Calculated properties

[rev-vdW-DF2] single zinc atom substituted into the ruthenium lattice 4.4 Å beneath the (10-11) face: signed vertical distance of Zn above the clean slab's top atoms = -4.36 Å, Zn displacement from the ideal lattice site = 0.01 Å, distance from the zinc atom to its nearest ruthenium neighbor = 2.67 Å, Bader effective charge of Zn = 0.29 e, maximum host-atom displacement Δr_max = 0.06 Å
[RPBE//rev-vdW-DF2] H2 adsorbed on the Rh(211) surface with 2.2 preadsorbed EtCp ligands per nm², periodic surface cell of 1.78 square nanometres (remark: the same calculation in rev-vdW-DF2 missed its lab check on clean surfaces; it may split as it lands; the search may have missed a lower arrangement of the layer): adsorption energy E_ads (negative = bound) = 0.08 eV
[RPBE ΔSCF on r2SCAN+rVV10 geometries] adsorbate-free W (110) facet, surface W atom (bonded to H and 10 W; level with the adsorbate-free surface's top heavy atom; one of 2 alike) beside the adsorbed product of the step H2O → OH* + H* (H2O dissociates at a bond to H), adsorbed at an areal density of 0.88/nm² (remark: its lab check passed, but had no case like this; the product may have lower forms): E_B(W 4f7/2) (E_F = 0, calibrated to one experimental line) = 31.18 eV, XPS chemical shift of W 4f7/2 from the substrate component = -0.21 eV
[RPBE-D3(0) on r2SCAN+rVV10 geometries] one O2 molecule on free-standing monolayer h-BN with a four-atom hole (one N and its three neighbours) whose 6 rim atoms each carry one H, at the transition state for passing through: total spin magnetic moment = 2 Bohr magnetons
[r2SCAN+rVV10] vacuum-separated Hf0.5Zr0.5O2 (001) slab containing 6 cation layers and constructed from the monoclinic structure (space group P21/c), Hf and Zr in alternate planes, 2×1 cell, bare, doped with 2 La for Hf and 1 O vacancy per 53 Å² cell, dopants in the outermost cation layer at the face with the lower vacuum level before doping (remark: not checked against measurements; includes a lasting rearrangement of the host): mean effective co-ordination number of lanthanum = 4.6, average length of the bonds formed by lanthanum = 2.359 Å, average q_Bader(La) = 2.15 e, minimum La–La separation = 4.62 Å, closest La-to-O-vacancy distance = 2.31 Å, average change in bond vectors far from the dopants = 0.02 Å
[r2SCAN with semicore states] amorphous Ga-Zn oxide (Ga:Zn = 1:1), O atom (bonded to 2 Ga and 1 Zn at 1.84 to 2.03 Å), defect-free, quenched sample 8 (remark: such values missed their lab check; a learned potential made the glass): NQCC C_Q for ¹⁷O = 5.47 MHz
[CCSD(T)//ωB97X-D3(BJ)] the gas-phase dissociative ionization e⁻ + GeEt2Cl2 → GeEt2Cl + Cl⁺ + 2 e⁻ (remark: not checked against measurements): 0 K thermochemical limit for the reaction = 17.23 eV
[HSE06 on r2SCAN geometries] amorphous 2:3:1 indium-gallium-zinc oxide, O atom (bonded to 1 In, 2 Ga and 1 Zn; 2.71 Å from the defect) at an O vacancy holding one H (charge -1; as H on metal; the missing O was bonded to 1 In and 2 Ga; nearest metals Ga at 1.7 Å, In at 1.8 Å, Ga at 2.1 Å, Ga at 3.0 Å and Ga at 3.5 Å) (remark: such values missed their lab check; a learned potential made the glass; the structure isn't a minimum in HSE06; metals trap two of the electrons, and in HSE06 such forms are almost never as stable as charge +1; includes a lasting rearrangement of the glass): NQCC C_Q for ¹⁷O = 3.06 MHz
[transition-state theory on r2SCAN+rVV10 with RPBE's prefactor] a single Pb adatom on Fe(100) (remark: this method missed its lab check on barriers; the prefactor is assumed, and may be tenfold off): rate per path of the adatom exchange mechanism with a surface-layer atom at 25 °C = 3.3e-07 s⁻¹, rate per path of the adatom exchange mechanism with a surface-layer atom at 100 °C = 0.0021 s⁻¹, rate per path of the adatom exchange mechanism with a surface-layer atom at 250 °C = 45 s⁻¹, rate per path of the adatom exchange mechanism with a surface-layer atom at 400 °C = 11000 s⁻¹
[ωB97M-V/SMD//B3LYP-D4] oxidation of the Si–Ge bond in SiGe (modeled by the cluster SiH3-GeH3) by H2O2 combined with HF in aqueous solution, single-step oxidation, alternative to the lowest path found, 3 added explicit waters, 1 M preassembled etchant (remark: this method missed its lab check; ωB97M-V's barriers for Ge and SiGe are far above those from measured etch rates): effective activation Gibbs energy at 25 °C (maximum rise above the lowest preceding minimum, reactants included) = 135.0 kJ/mol
[HSE06] Al2O3/Ge(001) stack, Ge atom (bonded to 1 O at 1.86 Å, 1 F at 2.02 Å and 3 Ge at 2.49 to 2.69 Å; bonded to the added F; 0.2 Å into the Ge from the interface) at a Ge dangling bond (backed by three Ge) with added F (charge 0; 0.1 Å into the amorphous Al2O3 from the interface) in a stack (remark: one small model of the interface; includes a wider rearrangement of the stack): ground-state intrinsic atomic orbital charge q_IAO of Ge = 0.74 e
[PBEsol on rescaled r2SCAN geometries] cubic tantalum mononitride (space group Fm-3m), free-standing (110) slab, 0.47 nm thick,, number of atomic layers: 3, T: 300 K, transport axis: [1-10] (remark: not checked against measurements; functionals differ widely on its moments): ballistic conductance per unit width for a Fermi level shift of -0.2 eV = 8.07 G₀/nm, ballistic conductance per unit width for a Fermi level shift of -0.1 eV = 8.05 G₀/nm, ballistic conductance per unit width for a Fermi level shift of +0.1 eV = 6.96 G₀/nm, ballistic conductance per unit width for a Fermi level shift of +0.2 eV = 6.35 G₀/nm
[LDA] tetragonal (P42/nmc) HfO2 with S on 6.25% of the anion sites, relaxed lattice, Hf32O60S4 simulation cell (remark: the same calculation in r2SCAN+rVV10 missed its lab check; the tetragonal cell is distorted, and is tetragonal only on average; linear only in small fields): mean static dielectric constant at fixed strain = 29.7, smallest eigenvalue of the static ε_r tensor at zero strain change = 21.1, intermediate principal value of the clamped static dielectric tensor = 32.5, highest principal static k value at fixed strain = 35.6
[r2SCAN-D4//ωB97X-D3(BJ)] gas-phase abstraction MoH2(EtCp)2 + OH → MoH2(cyclo[C(CHCH3)CHCHCHCH])(EtCp) + H2O (remark: the same calculation in ωB97M-V missed its lab check on transition metals' reaction enthalpies): Δ_rH(298 K) = -132.1 kJ/mol
[HSE06 on r2SCAN geometries] amorphous oxide of In and Zn in the atomic ratio 5:1, In atom (bonded to 6 O; 2.80 Å from the defect) at interstitial H (charge -1; as a hydroxyl; nearest metals In at 2.6 Å, In at 2.8 Å, In at 2.8 Å, In at 2.8 Å and In at 2.8 Å) (remark: such values missed their lab check, which had only other elements; a learned potential made the glass; it may ionize in a larger cell; metals trap two of the electrons, and in HSE06 such forms are almost never as stable as charge +1; includes a lasting rearrangement of the glass): C_Q(¹¹⁵In) = 241 MHz
[HSE06 on r2SCAN geometries] amorphous 2:1:1 indium-gallium-zinc oxide, In atom (neighbours O at 2.12, 2.18, 2.21 and 2.31 Å; H at 1.74 Å; nearest metal Ga at 3.02 Å; 1.74 Å from the defect) at an O vacancy with one H 2.1 Å away (charge -1; as H on metal; the missing O was bonded to 2 In and 1 Ga; the metals nearest to the vacant site are Ga at 1.5 Å, In at 1.7 Å, In at 2.3 Å, Ga at 3.8 Å and In at 3.9 Å) (remark: such values missed their lab check, which had only other elements; a learned potential made the glass; metals trap two of the electrons, and in HSE06 such forms are almost never as stable as charge +1): C_Q(¹¹⁵In) = -414 MHz, EFG asymmetry parameter η = 0.32
[LAK on r2SCAN geometries] amorphous 2:1:2 indium-gallium-zinc oxide, O atom (bonded to 2 In and 2 Zn at 1.94 to 2.17 Å), quenched, defect-free, sample ID 5 (remark: such values missed their lab check; a learned potential made the glass): NQCC C_Q for ¹⁷O = -1.85 MHz
[binary-encounter-Bethe (BEB) theory on G0W0 levels//ωB97X-D3(BJ)] gaseous AsBr, name: arsenic monobromide (remark: not checked against measurements): σ_ion (total, electron impact, 10 eV) = 0.232 Å², σ_ion (total, electron impact, 12 eV) = 0.829 Å², σ_ion (total, electron impact, 15 eV) = 2.50 Å², σ_ion (total, electron impact, 20 eV) = 4.70 Å², σ_ion (total, electron impact, 30 eV) = 7.24 Å², σ_ion (total, electron impact, 50 eV) = 8.64 Å²
[HSE06] cubic Sc2O3 (space group Ia-3), interstitial Ga, in the lowest form on its migration path (remark: not checked against measurements): lowest diagonal component of the elastic dipole tensor in its principal axes, for charge state +3 and a Fermi level at the valence band edge (positive if it swells the crystal) = 8.9 eV, elastic dipole tensor, middle principal component, q = +3, E_F at VBM, positive if the defect expands the lattice = 8.9 eV, largest principal value of the elastic dipole tensor in charge state +3 with the Fermi level at the VBM (positive for lattice expansion) = 12.2 eV
[r2SCAN on r2SCAN+rVV10 geometries] amorphous-phase TeO2, reaction Te-O + HF → Te-F + H-O of one molecule with one Te-O bond, single reaction site picked for a low TS: breaking bond 1.89 Å, first shell of attacked Te 4 O, first shell of leaving O 2 Te, angle at leaving atom 107° (remark: not checked against measurements; a learned potential made the glass): pre-reactive complex energy relative to the separated reactants (free molecule and empty glass) = -0.63 eV
[r2SCAN] amorphous 1:4:1 indium-gallium-zinc oxide, O atom (bonded to 1 In, 1 Ga and 1 Zn; 3.71 Å from the defect) at interstitial H (charge -1; as a hydroxyl; nearest metals Ga at 2.5 Å, Ga at 2.7 Å, In at 2.7 Å, In at 2.7 Å and Zn at 2.8 Å) (remark: such values missed their lab check; a learned potential made the glass; metals trap two of the electrons, and in HSE06 such forms are almost never as stable as charge +1; includes a lasting rearrangement of the glass): NQCC C_Q for ¹⁷O = 5.00 MHz, EFG asymmetry parameter η = 0.28
[HSE06] nitrogen substituting for oxygen near the interface of amorphous HfO2 on amorphous InGa3Zn2O8, at a depth of 5.5 Å in amorphous HfO2 from interface 1, 4-fold coordinated by Hf (remark: one site in one model; this method missed its lab check): 14N isotropic hyperfine interaction at the main spin-bearing atom, charge state 0 = 21.2 MHz
[HSE06] HZO (space group Pc), W(Hf)-H(i) complex, polar orthorhombic phase, Hf and Zr in alternate (001) planes, charge +1, spin 1, about C1 symmetry, nucleus: O with 1 W at 2.07 Å, 2 Zr at 2.15 to 2.28 Å and 1 Hf at 2.23 Å, 2.07 Å from the atom with the most spin (remark: the sign means little, as η is near 1): ¹⁷O quadrupole coupling constant = 1.61 MHz, EFG asymmetry parameter η = 1
[detailed balance with unit sticking on rev-vdW-DF2] PtF3 adsorbed on Pt(111) (remark: this method missed its lab check on binding energies): log10 of the thermal desorption rate constant k_des in s⁻¹ at 200 °C = -18.1, log10 of the thermal desorption rate constant k_des in s⁻¹ at 300 °C = -11.8, log10 of the thermal desorption rate constant k_des in s⁻¹ at 400 °C = -7.5